Computed values

When a 2D sheet of InGaSeTe in P3m1 (2 layers) is calculated with PBE+D3 (remark: doubtful), the VBM depth below vacuum is 5.19 eV. When a (110) film of InN (about 8 Å thick, with Ti for the outermost In) is calculated with DFT-PBE, the net spin moment is 0.09 μ_B/atom. We ran DFT-PBE on a sheet of SnGeTe2Se2 and found that its calculated energy gap is 0.00 eV. When La substituting for Mg (site 1 of 2) in MgZnO2 in R3m (1 in 8) is calculated with PET-OMAD-S+D3(BJ) (machine-learned potential), the substitutional energy is 1.45 eV. We ran HSE06@PBE on SrHfSi3O9 in P-6c2 and found that its calculated energy gap is 6.59 eV. We ran DFT (r2SCAN) on a neutral Si vacancy in LuSi2 in P6/mmm (36-atom cell) and found that its density of electronic states g(E) within roughly 0.4 eV on either side of the Fermi level is 0.423 states/eV per atom. When the (11-20) surface of MgCd4Se3Te2 in R3m (8.8 Å film) is calculated with DFT-PBE (remark: doubtful: it includes the strain energy of another functional's geometry), the γ_surf is 0.22 J/m². We ran PBE+D3(BJ) on BiSbSe2Te in R3m and found that its volume is 28.9 Å3/atom. We ran DFT (r2SCAN) on Co3Ge2SeS in R3m (remark: doubtful: it includes the strain energy of another functional's geometry) and found that its enthalpy of formation is -0.08 eV/atom. When L10 PdPt in P4/mmm is calculated with PET-OMAD-S (machine-learned potential), the shear modulus (VRH average) is 55.95 GPa, the Young's modulus E in the Hill approximation is 155.7 GPa, the alloy formation energy referenced to the Fm-3m phases of platinum and palladium is -41.78 meV per atom, the Poisson's ratio (Hill) is 0.391, the polycrystalline longitudinal elastic wave velocity vl is 4.285 km s⁻¹ and the polycrystalline shear wave velocity is 1.813 km s⁻¹. We ran DFT-PBE on AuCu3Sn4 intermetallic in P-3m1 and found that its enthalpy of formation is -0.07 eV/atom. When β-gallium monosulfide in P6_3/mmc is calculated with HSE06@PBE, the calculated minimum direct band gap is 2.447 eV. When GaS (P63/mmc) is measured, the smallest direct gap is 3.05 eV (hexagonal). We ran DFT-PBE on a (11-20)-oriented surface of 2H delafossite copper(I) aluminate (7.2 Å film) and found that its VBM depth below vacuum is 4.72 eV. When a neutral Sc-on-Y antisite defect (site 2 of 2) in yttrium scandium aluminum nitride YScAlN3 in P1 (24-atom cell) is calculated with PBE0, the calculated largest gap near EF is 2.200 eV and the calculated gap between the highest occupied and lowest unoccupied levels is 2.200 eV. We ran PET-OMat-S (machine-learned potential) on Fe3Co2Ni intermetallic in P4/mmm and found that its shear modulus (VRH average) is 36.19 GPa, its Young's modulus E in the Hill approximation is 101.1 GPa, its C11 is 171.7 GPa, its C12 is 170.9 GPa, its C13 is 150.6 GPa and its C33 is 184.5 GPa. When the (100) surface of WP2 in C2/m (7.4 Å film) is calculated with PW91, the E_vac − EF is 4.60 eV. We ran DFT-PBE on CaCu2ZrSn2 intermetallic in R3m and found that its volume is 21.8 Å3/atom. When a Mo-for-Sb substitution in Na3SbSeS3 in R3m (1 in 4) is calculated with r²SCAN+rVV10 (remark: doubtful: it includes the strain energy of another functional's geometry), the substitutional energy is -0.50 eV. When the magnesium zinc cadmium oxide MgZnCdO3 in Cm is calculated with DFT (r2SCAN), the electron effective mass is 0.23 m_0. We ran PBE+D3 on a (100)-oriented surface of LaBiOSe2 in P4/nmm (8.2 Å film) and found that its calculated minimum direct band gap is 0.730 eV. When a (100)-oriented surface of orthorhombic platinum monosilicide (11.2 Å film) is calculated with DFT (LDA), the E_vac − EF is 5.21 eV. When PtSi (Pnma) is measured, the work function is 4.97 eV. We ran DFT (LDA) on a neutral N vacancy (site 1 of 2) in beta-Si3N4 in P63/m (28-atom cell) and found that its net μ_spin per cell is 1 Bohr magnetons and its largest atomic spin magnetic moment is 0.259 Bohr magnetons. When a (11-20)-oriented surface of Pb2SSe in R-3m (4.3 Å film) is calculated with hybrid DFT (HSE06), the electron affinity χ is 2.94 eV. We ran DFT (LDA) on a 2D sheet of zirconium triselenide in P2_1/m (1 layer) and found that its VBM depth below vacuum is 5.45 eV.